Calculated properties

| compound | space group | system | functional | remark | result |
|---|---|---|---|---|---|
| wurtzite ZnO | #186 | osmium substituting for zinc, in its lowest form at each charge | DFT-HSE06 | the spin is unsure; not checked against measurements | CTL (+2/+1) referenced to the valence band edge, cell volume changed hydrostatically by -1.5% 2.427 eV; defect level E(+2/+1) − E_v, (001) biaxial strain of -2% 2.483 eV; defect level E(+2/+1) − E_v, (001) biaxial strain of +2% 2.457 eV; thermodynamic transition level (+2/+1) relative to the valence band maximum, uniaxial stress along [100] giving -1% strain, energetically preferred orientation 2.423 eV; thermodynamic transition level (+2/+1) relative to the valence band maximum, uniaxial stress along [100] giving +1% strain, energetically preferred orientation 2.400 eV |
| ZB GaAs | - | defect pair of tellurium substituting for arsenic and a gallium vacancy, in its lowest form at each charge | DFT-HSE06 | the spin is unsure | CTL (0/-1) referenced to the valence band edge, cell volume changed hydrostatically by -1.5% 0.259 eV; CTL (0/-1) referenced to the valence band edge, cell volume changed hydrostatically by +1.5% 0.286 eV; defect level (0/-1) above E_v with +2% biaxial strain in the (001) plane, in the energetically preferred orientation 0.186 eV; thermodynamic transition level (0/-1) relative to the valence band maximum, uniaxial stress along [110] giving -1% strain, energetically preferred orientation 0.204 eV; thermodynamic transition level (0/-1) relative to the valence band maximum, uniaxial stress along [110] giving +1% strain, energetically preferred orientation 0.244 eV |